Computed values

PET-OMat-S (machine-learned potential) predicts that CsNaZn2P2 (P-3m1) has an enthalpy of formation of -0.4 eV/atom.
r2SCAN+D3(BJ) predicts that Ti2Mo2S5Se3 (P3m1) has an enthalpy of formation of -1.1 eV/atom.
SevenNet-0 (machine-learned potential) predicts that CsTaOBr2Cl2 (C2) has an enthalpy of formation of -1.8 eV/atom.
r2SCAN+SOC predicts that CsRbCd2Bi2 (P4mm) has an enthalpy of formation of -0.4 eV/atom.
DFT-PBEsol gives PdNiSi2 (Pmm2) an enthalpy of formation of -0.5 eV/atom.
DFT-r2SCAN gives cesium tin fluoride (CsSnF3) (R3c) an enthalpy of formation of -2.7 eV/atom.
PET-OMat-S (machine-learned potential) predicts that NbCo2B4 (Immm) has an enthalpy of formation of -0.5 eV/atom.
DFT-PBEsol predicts that In5P2As3 (Imm2) has an enthalpy of formation of -0.2 eV/atom.
optB86b-vdW gives Cd3Sn3Se2Te4 (C2/m) (remark: doubtful: it includes the strain energy of another functional's geometry) an enthalpy of formation of -0.3 eV/atom.
SevenNet-0 (machine-learned potential) predicts that Nb3C (Immm) has an enthalpy of formation of -0.4 eV/atom.
DFT (LDA) predicts that PtAu (P4/nmm) has an enthalpy of formation of 0.0 eV/atom.
DFT-r2SCAN predicts that CuHf3N4 (Pm-3m) has an enthalpy of formation of -1.5 eV/atom.
vdW-DF3-opt1 gives Cu3PTe4 (P-43m) an enthalpy of formation of 0.1 eV/atom.
WC predicts that Al5P2As3 (Cm) (remark: doubtful: it includes the strain energy of another functional's geometry) has an enthalpy of formation of -0.5 eV/atom.
SevenNet-l3i5 (machine-learned potential) predicts that LiAgCdSiSe3Te (P1) has an enthalpy of formation of -0.5 eV/atom.
vdW-DF-cx gives Mg2Os2P (P4/mbm) (remark: doubtful: it includes the strain energy of another functional's geometry) an enthalpy of formation of -0.2 eV/atom.
SCAN gives Fe3PdO (Pm-3m) an enthalpy of formation of -0.4 eV/atom.
DFT (LDA) gives Y2LaCu (P4mm) an enthalpy of formation of 0.0 eV/atom.
PET-OMAD-S (machine-learned potential) gives WNbSiGe (Pmm2) an enthalpy of formation of -0.2 eV/atom.
DFT-PBEsol gives KNa2Au3BiSb (R3m) an enthalpy of formation of -0.3 eV/atom.
DFT (LDA) predicts that ZnCd3STe3 (P3m1) has an enthalpy of formation of -0.4 eV/atom.
DFT-HSE06 predicts that B3Al2P4As (R3m) (remark: doubtful: it includes the strain energy of another functional's geometry) has an enthalpy of formation of -0.2 eV/atom.
DFT-r2SCAN gives LiPS (P21/m) an enthalpy of formation of -0.8 eV/atom.
r2SCAN+rVV10 predicts that Pd2Sn2Se5S (Cm) has an enthalpy of formation of -0.4 eV/atom.
DFT-r2SCAN gives LuSc3In2N6 (P3m1) an enthalpy of formation of -1.4 eV/atom.
rSCAN predicts that LaZnCd (P63/mmc) (remark: doubtful: it includes the strain energy of another functional's geometry) has an enthalpy of formation of -0.4 eV/atom.
DFT-PBEsol gives Ta2GeSi3 (Amm2) an enthalpy of formation of -0.4 eV/atom.
TPSS predicts that NaSr2TlCl6 (R3) (remark: doubtful: it includes the strain energy of another functional's geometry) has an enthalpy of formation of -2.1 eV/atom.
RPA@r2SCAN gives AuSnBi (F-43m) an enthalpy of formation of 0.0 eV/atom.
DFT-HSE06 gives YCuRh2C (P4/mmm) (remark: doubtful: it includes the strain energy of another functional's geometry) an enthalpy of formation of -0.4 eV/atom.
DFT-PBEsol predicts that In3S (R-3m) has an enthalpy of formation of -0.2 eV/atom.
WC gives half-Heusler MgPtSb (F-43m) (remark: doubtful: it includes the strain energy of another functional's geometry) an enthalpy of formation of -0.7 eV/atom.